Simulation summary

Crystal & Symmetry & Functional & Remark & ε_s \\
\hline
LuSi2NbO8 & No. 82 & PBEsol & - & 17 \\
BaCu2O4 & No. 88 & PBEsol & doubtful & 15 \\